Simulation summary

Formula, Space group, Theory, Result
yttrium scandium hafnium arsenide YScHf2As4, P2/m, DFT (r2SCAN), unscreened Drude plasma energy 4.89 eV; smallest eigenvalue of the unscreened plasma frequency tensor 4.65 eV; lowest plasmon energy 18.24 eV; fraction of incident sunlight absorbed by an opaque specimen 54 %; T_vis of a 10 nm film 42 %; width of the photon-energy range with hyperbolic dispersion 0.00 eV
TiV2Ru intermetallic, F-43m, DFT (r2SCAN), heat of formation -0.3 eV atom⁻¹
CuAuSe3S, P2_1/m, DFT (r2SCAN), non-SOC r2SCAN band gap 0.20 eV
manganese niobium oxide MnNb4O12, P1, r2SCAN+U shifted to the HSE06 gap, energy at which direct absorption first reaches 1 per micrometre 3.68 eV; theoretical blueshift of the absorption onset from the bandgap 0.25 eV; energy at which direct absorption first reaches 10 per micrometre 4.27 eV; absorption coefficient at 589 nm from direct transitions 0.00 per μm; η_max of an ideal 0.5 μm thick solar cell (direct transitions only) 0.7 %
cesium calcium copper bromide CsCaCuBr4, P2_1/m, r2SCAN+rVV10, conduction-band effective mass 0.36 mₑ
C2H6AlCl3Te, Pbcm, r2SCAN+rVV10, occupied Te 5s band center relative to the valence band maximum -9.96 eV; Te 5p electron count per atom (filled states) 3.6; occupied Te 5p band center relative to the valence band maximum -1.85 eV; Cl 3p electron count per atom (filled states) 5.5; occupied Cl 3p band center relative to the valence band maximum -2.07 eV
zinc nickel selenide ZnNi2Se3, P-3m1, DFT (r2SCAN), L* value 79; a* 0.00; CIE 1976 b* coordinate 2; C*ab 2
Mn2Ge, P-62m, DFT (r2SCAN), heat of formation -0.2 eV atom⁻¹